DFT results

DD-PBE0 on HSE06 geometries predicts that a Ga dopant on a Sn site in rutile SnO₂ in P4₂/mnm (charge 0, spin 1/2, about C2v symmetry, nucleus: Sn with 6 O at 2.05 to 2.09 Å, 3.72 Å from the atom with the most spin, mean of 2 alike) (remark: the isotropic part lacks core polarization) has an a_iso(¹¹⁹Sn) of 15.7 MHz and an anisotropic ¹¹⁹Sn hyperfine coupling constant b (A∥ = a + 2b) of -0.43 MHz.